DFT results

According to DFT (r2SCAN), monoclinic VNiSe4 (P2/m) has a mean spins with what they induce (V) of 1.37 μB.

At the DFT (r2SCAN) level, tetragonal Co2BaN2 (I4/mcm) (remark: With all its spins parallel, the crystal lies 1.4 meV per spin above this order in r2SCAN, which is far less than in the model. So its spins don't follow the model, and none of these values can be relied on) shows a mean spins with what they induce (Co) of 0.37 μB.

At the DFT (r2SCAN) level, NbPt (Pmma) shows a mean spins with what they induce (Nb) of 0.39 μB.

At the DFT (r2SCAN) level, orthorhombic PdWV2 (Cmmm) (remark: With all its spins parallel, the crystal lies 7.4 meV per spin above this order in r2SCAN, which is far less than in the model. So its spins don't follow the model, and none of these values can be relied on) shows a mean spins with what they induce (V) of 1.03 μB.

According to r2SCAN+U, tetragonal VMnLiF6 (P4_2nm) has a mean spins with what they induce (Mn) of 5 μB and a mean spins with what they induce (V) of 2 μB.

At the DFT (r2SCAN) level, cubic GaV6As (Pm-3) shows a mean spins with what they induce (V) of 0.19 μB.

According to DFT (r2SCAN), cubic MnPb2TeO6 (Fm-3m) has a mean spins with what they induce (Mn) of 4.93 μB.

At the r2SCAN+U level, monoclinic VRaLiF6 (C2) shows a mean spins with what they induce (V) of 2 μB.